Formula; Symmetry; Functional; Incompressibility [GPa]
AlGeAsO6; Pmn21; r2SCAN+rVV10; 220
InGa5Al2N8; I-4m2; r2SCAN+rVV10; 194
Sc2Os; Fd-3m; r²SCAN; 119
ScNi4Si; Cmmm; GGA-PBEsol; 185